HSE06-D3(BJ)//r²SCAN+rVV10 with a CCSD(T) cluster correction predicts that the etch step (*Si)2(*SiF)Si• + SF6(g) → (*Si)2(*SiF)SiF + SF5(g) (the dangling bond taking F from SF6) on Si(100) 2×1 with both atoms of every dimer bearing one F (1.18 nm² surface cell) (remark: not checked against measurements) has an adsorption energy before reaction (negative if bound) of -0.22 eV and a reaction energy (from the separated reactants to the separated products) of -1.14 eV.

rev-vdW-DF2//r²SCAN+rVV10 gives the reaction O-AlMeCl* + NH3 → O-AlCl(NH2)* + CH4 (co-reactant's ligand exchange; following O-H* + AlMe2Cl → O-AlMeCl* + CH4; the grafted Al is bonded to one O and one OH of the surface) on SiO2(101) surface (α-cristobalite) bearing 4.9 OH/nm² as single silanols (1.63 nm² surface cell) (remark: not checked against measurements) an adsorption energy before reaction (negative if bound) of -1.18 eV, a reaction energy (from the separated reactants to the separated products) of -0.81 eV, a reaction energy (from the separated reactants to the separated products, at the best site found) of -1.04 eV, a reaction energy (from the separated reactants to the adsorbed products, before desorption) of -0.96 eV and a desorption energy of the gaseous product of 0.15 eV.

ωB97M-V//r²SCAN+rVV10 predicts that the reaction Si2H6(g) + H* → SiH3* + SiH4(g) (exchange with a surface group; the two bonds swap partners) at a surface Ge atom next to Ge on H-covered Si(001)-2×1 (2.36 nm² cell) (remark: not checked against measurements) has an adsorption energy before reaction (negative if bound) of -0.48 eV, a reaction energy (from the separated reactants to the separated products) of -0.48 eV, a reaction energy (from the separated reactants to the adsorbed products, before desorption) of -0.76 eV and a desorption energy of the gaseous product of 0.28 eV.